| Formula | Space group | Case | Method | Remark | Result |
|---|---|---|---|---|---|
| (010) NiCu2Al2 surface | #8 | 3.5 Å film | HISS | doubtful | D(E) averaged from about 0.2 eV below to about 0.2 eV above EF 0.264 states/eV per atom |
| (10-11) tin dibromide surface | #176 | 8.1 Å film | PBEsol | - | surface energy 0.1 J m-2 |
| Ca2AgGa6Sn | #115 | - | optB88-vdW | - | D(E) averaged from about 0.4 eV below to about 0.4 eV above EF 0.257 states/eV per atom |
| cobalt phosphosulphide | #14 | - | PBEsol | - | Voigt–Reuss–Hill shear modulus 126.0 GPa; E_VRH 304.4 GPa; Poisson's ratio (Hill) 0.208; longitudinal sound speed in the polycrystalline material 8.122 km/s; aggregate shear-wave velocity VS 4.933 km/s |
| Si2GeSn | Imm2 | Sb substituting for Sn, 1 in 8 | HSE06 | - | D(E) averaged from about 0.4 eV below to about 0.4 eV above EF 0.168 states/eV per atom |
| (101) LaRhAsF surface | #129 | 7.3 Å film | HSE12s | doubtful: it includes the strain energy of another functional's geometry | surface energy 1.1 J m-2 |
| Mg5PdAl | #123 | substitutional Sn impurity at the Mg site (14-fold site), 1 in 20 | HSE06 | - | substitutional energy 0.1 eV |
| Ti3TaRu2 | #123 | neutral antisite Ru on the Ti sublattice (8-fold site), 24-atom cell, from the pure elements | HSE06 | doubtful: it includes the strain energy of another functional's geometry | defect formation enthalpy ΔHf 3.3 eV |
| Co3Si | P63/mmc | - | r2SCAN-L | - | D(E) averaged from about 0.4 eV below to about 0.4 eV above EF 1.220 states/eV per atom |
| Mg14NbCu | #187 | neutral Mg vacancy (next to 10 Mg and 2 Nb), 48-atom cell, from the pure elements | HSE06 | doubtful: it includes the strain energy of another functional's geometry | defect formation enthalpy ΔHf 1.6 eV |
| Rb2ReFCl5 | #107 | - | HSE06 | - | calculated largest gap near EF 2.812 eV; calculated electronic gap between occupied and empty levels 2.812 eV; highest spin magnetic moment among all atomic sites 1.661 μB |
| CoNiIr2 | #123 | - | PET-OMat-S (machine-learned potential) | doubtful: the cell and its end members may not have kept one structure | E_mix (ref. CoIr3 and CoNi3, both Pm-3m) 17.43 meV/atom |
| (11-20) Hf3O surface | #182 | 8.3 Å film | PBEsol | - | D(E) averaged from about 0.2 eV below to about 0.2 eV above EF 0.976 states/eV per atom |
| Zr4S5SeTe2 | Pm | sheet, 2 layers | mBEEF | - | calculated smallest valence-to-conduction band gap at the same k-point 0.342 eV |
| LaCu2Zn2 | #139 | neutral interstitial Cu, 25-atom cell | r²SCAN | - | D(E) averaged from about 0.4 eV below to about 0.4 eV above EF 0.559 states/eV per atom |
| (10-10) LiF2H surface | #166 | 5.2 Å film | vdW-DF2 | - | ionization energy 8.8 eV |
| (11-20) NaCuBrI surface | #156 | 6.5 Å film | HSE06 | - | calculated smallest valence-to-conduction band gap at the same k-point 3.953 eV |
| YZrGe | P4/nmm | (100) surface, 12.4 Å film | HSE06 | - | D(E) averaged from about 0.2 eV below to about 0.2 eV above EF 0.674 states/eV per atom |
| AgCu3 | #129 | - | PBEsol | - | average volume per atom 13 Å³/atom |
| Ba2Pd3AuSn4 | #115 | neutral Sn vacancy (site 2 of 3), 30-atom cell, from the pure elements | HSE06 | doubtful: it includes the strain energy of another functional's geometry | defect formation enthalpy ΔHf 1.7 eV |
| Ag8Ge | #139 | - | PBEsol | - | formation energy from the elements 0.0 eV per atom |
| LaAg8Zn4 | #12 | neutral antisite Ag on the Zn sublattice, 26-atom cell | r²SCAN | - | D(E) averaged from about 0.4 eV below to about 0.4 eV above EF 0.384 states/eV per atom |
| (11-20) TaCu2 surface | #191 | 4.2 Å film | PBEsol | - | calculated band gap Eg 0.0 eV |
| (100) MgLaSn surface | #139 | 6.8 Å film | PBEsol | - | surface energy 1.1 J m-2 |